{"formula": "monoclinic NbSn2PtS8", "sg": "P2/m, No. 10", "xc": "r2SCAN+rVV10", "volume [Å³ per atom]": 21}
{"formula": "Kr", "sg": "P63/mmc", "expt.": "Kr (solid, Fm-3m): electron mass 0.5 m_e (from Wannier series of methyl iodide impurity, impurity absorption spectra)", "xc": "LDA (VWN)", "mean electron mass [electron masses]": 0.52}
{"formula": "tetragonal Ge4SSe2Te", "sg": "I-42m, No. 121", "xc": "LAK", "calculated band gap [eV]": 0.0}
{"formula": "monoclinic Hf2VS4Te2", "sg": "Cm, No. 8", "xc": "PBEsol+DMFT", "largest lasting moment of a d shell in the paramagnet [μB]": 1.409, "largest instantaneous moment of a d shell [μB]": 2.141, "mass enhancement of the quasiparticles": 2.217}
{"formula": "LiNbO3-type MgTiO3", "sg": "R3c", "case": "-2% biaxial strain in the (0001) plane", "expt.": "unstrained MgTiO3 (R-3): band gap 3.7 eV (298 K)", "xc": "HSE06", "calculated band gap [eV]": 5.2}
{"formula": "tetragonal Ba4CdO5", "sg": "I4/m, No. 87", "xc": "BLYP", "remark": "doubtful: it includes the strain energy of another functional's geometry", "energy of formation [eV per atom]": -2.3}
{"formula": "tetragonal Li2BaCrO4", "sg": "I-42m, No. 121", "case": "spins up-down-up-down", "xc": "PBEsol", "largest spin moment on one atom [μB]": 1.433, "energy relative to the parallel start [meV per Cr atom]": -0.845}
{"formula": "tetragonal Ta4RuAu", "sg": "P4/mmm, No. 123", "xc": "PBEsol", "density of states within about 0.2 eV of the Fermi level [states/eV per atom]": 0.959}
{"formula": "tetragonal Ca2MgAg4Al3", "sg": "P-4m2, No. 115", "case": "on the lattice of Ca2MgAg4Ga3", "xc": "r²SCAN", "calculated band gap [eV]": 0.0}
{"formula": "CoPd4In3", "sg": "P2/m", "case": "+1.6% biaxial strain in the (001) plane", "xc": "PBEsol+DMFT", "largest lasting moment of a d shell in the paramagnet [μB]": 1.444, "largest instantaneous moment of a d shell [μB]": 1.762, "mass enhancement of the quasiparticles": 4.769}
{"formula": "C3H9In", "sg": "P42/n", "case": "at 3 GPa", "xc": "DD-r2SCANH+SOC", "calculated band gap [eV]": 6.1}
{"formula": "rhombohedral LiOsCl6", "sg": "R-3, No. 148", "xc": "BEEF-vdW", "net moment [μB per atom]": 0.4}
{"formula": "Zr3Ir2PdAl3", "sg": "P-62m", "xc": "PET-OMat-S (machine-learned potential)", "elastic constant C44 [GPa]": 91.20, "Poisson's ratio (Hill average)": 0.346, "longitudinal speed of sound in a polycrystal [km/s]": 4.917, "transverse speed of sound in a polycrystal [km/s]": 2.388, "elastic Debye temperature [K]": 306.9}
{"formula": "inverse spinel Mg2TiO4", "sg": "Imma, No. 74", "xc": "HSE06", "calculated smallest direct gap [eV]": 4.385}
{"formula": "hexagonal Y3Pt2Au3", "sg": "P-62m, No. 189", "xc": "SevenNet-0 (machine-learned potential)", "energy of formation [eV per atom]": -1.0}
{"formula": "trigonal Sc2SnN3", "sg": "P-3m1, No. 164", "xc": "PBEsol", "volume [Å³ per atom]": 12}
{"formula": "Ge4S3Te", "sg": "Amm2", "xc": "MVS", "remark": "doubtful: the gap is so narrow that the bands may be inverted", "mean electron mass [electron masses]": 0.20}
{"formula": "triclinic BaSrH2Br4", "sg": "P1, No. 1", "case": "P1 order with 58% unlike pairs", "xc": "r²SCAN", "density [g/cm³]": 3.971, "mean distance to the nearest neighbour [Å]": 2.464, "lattice constant a [Å]": 7.733, "lattice constant b [Å]": 8.498, "lattice constant c [Å]": 11.46}
{"formula": "trigonal Ga2InPAs2", "sg": "P3m1, No. 156", "case": "+3% biaxial strain in the (0001) plane, other dimensions held", "xc": "HSE06", "calculated band gap [eV]": 0.7}
{"formula": "monoclinic Ti2P2O9", "sg": "P2_1/c, No. 14", "case": "-0.8% uniaxial strain along [010]", "xc": "PBEsol", "remark": "doubtful", "hole mass (harmonic mean over directions) [m_e]": 8.186}
{"formula": "HfZrTaTe6", "sg": "Cm", "xc": "r2SCAN+D3(BJ)", "mean distance from the Te site to its 3 nearest neighbours [Å]": 2.856}
{"formula": "cubic BaLa2O4", "sg": "Fd-3m, No. 227", "xc": "MACE-MPA-0 (machine-learned potential)", "longitudinal speed of sound in a polycrystal [km/s]": 4.783, "transverse speed of sound in a polycrystal [km/s]": 2.287, "elastic Debye temperature [K]": 277.6}
{"formula": "orthorhombic Ag7Cd", "sg": "Fmmm, No. 69", "case": "on the lattice of Ag7In", "xc": "r²SCAN", "elastic Debye temperature [K]": 211.7}
{"formula": "rhombohedral Hg7S2Te5", "sg": "R3m, No. 160", "case": "at 1.5 GPa", "xc": "PET-OMAD-S (machine-learned potential)", "volume [Å³ per atom]": 31}